First-principles data

formula, symmetry, case, functional, remark, displacement of Ge from the lattice site in charge state +2 [Å]
rhombohedral Pb2ZrTiO6, R3m, point defect Ge_Ti, DFT-HSE06, this charge state isn't settled, 0.19